First-principles data

According to r2SCAN, V on Si's site at the perfect 60° dislocation in silicon (space group Fd-3m) (Burgers vector 1/2⟨110⟩, line along ⟨110⟩, glide plane (111), core structure: glide set, with a 5/7 ring and its core atoms paired along the line, one defect per 15.4 Å of line) has a dNN(V) at the dislocation core, q = 0 of 2.40 angstrom, a Löwdin charge on V at the dislocation core in charge state 0 of 0.59 e, a Hirshfeld μ(V), core site, charge state 0 of 1.06 μ_B, a distance of the lowest-energy site from the dislocation core centre, charge state 0 of 1.6 angstrom and a ΔV/V (Voronoi) of its most favorable site in the clean core (q = 0) of 2.6 %.
At the LC-ωPBE-D3(BJ)/SMD//B3LYP-D4 with no outer waters level, the substitution step from [NbO(C3H2O4)(OH)(H2O)2] + C3H4O4 to [NbO(C3H2O4)(C3H3O4)(H2O)2] + H2O in water (ligand, in any protonation state: malonate) (remark: not checked against measurements, and ωB97M-V/SMD's mean absolute error on binding constants is 9.3 log units) shows a logarithm of the equilibrium constant (log_10 K) at 25 °C of 0.6.
According to r2SCAN, Al-doped MgZnO2 (Pmc2₁), 6.25% Al_Mg, 1.3×10²¹ cm⁻³ (ordered alloy, periodic array of neutral dopants, at the undoped r2SCAN lattice, no spin-orbit coupling) (remark: not checked against measurements) has a Fermi level relative to the conduction band minimum in the rigid-band model of the undoped host with the same number of electrons of 1.096 eV and a rigid-band DOS at EF of the host at the same n-type carrier concentration of 2.3e+21 per eV per cm³.
At the ωB97M-V/C-PCM//B3LYP-D4 level, the aqueous cleavage of the Si-O bond of Si-OH at a corner of the cage Si4O6, whose other corners bear H (a cluster model of SiO2) by HF2⁻ (3 further explicit waters, etchant at 1 mol/L, associative path) (remark: this method missed its lab check; the change with temperature is unreliable) shows a log10 of the pseudo-first-order Eyring rate constant per bond in s⁻¹ at 80 °C and 1 mol/L etchant of 5.7.
At the HISS + transition-state theory with a kT/h prefactor level, a Si dangling bond (backed by three O) near the interface of SiO2 on Si(110) (4.3 Å into the amorphous SiO2 from interface 2, total charge 0, reaction: Si• + NH3 → Si-NH2 + H) (remark: one path at one site in one model; the bonds that change differ from those named; an end point may not be fully relaxed; not checked against measurements) shows a log10(k_reverse [s⁻¹]) at 125 °C, incl. ZPE of 5.9 and a log10(k_reverse [s⁻¹]) at 400 °C, incl. ZPE of 9.0.
According to PBEsol, a single gold adatom at the B-type step edge, with its triangular microfacet, on iridium (111) has an energy change on moving from the terrace to the foot of the step of -0.719 eV.
At the HSE06 level, the S_O–N_O center in beta-gallium oxide (space group C2/m) (charge 0, spin 1/2, on the O site with 3 Ga at a mean 1.91 Å and the O site with 3 Ga at a mean 1.87 Å, about C1 symmetry, nucleus: Ga with 2 O at 1.82 to 1.84 Å, 1 N at 1.86 Å and 1 S at 2.19 Å, 1.86 Å from the atom with the most spin) (remark: this charge is never the stable one) shows a ⁶⁹Ga quadrupole coupling constant of -21.6 MHz, an electric field gradient asymmetry parameter of 0.65, an atomic spin population (Voronoi partitioning) of -0.003 electrons, an integrated s spin density inside the atomic PAW sphere of -0.007 electrons, a net p-electron spin within the atom's projector augmented-wave sphere of -0.012 electrons and a d-projected spin magnetization within the atom's PAW sphere of 0.011 electrons.
At the r2SCAN+rVV10 level, the removal of one surface atom as HfF4(g) on fluorinated monoclinic-phase HfO2(001), 7.6 bridging F per nm², after adsorbing 1.9 HF per nm² (1.05 nm² cell) (remark: not checked against measurements; an upper bound; the starting surface has a lower form) shows a removal energy of the most easily removed site found, with surface species providing any ligands of 5.54 eV.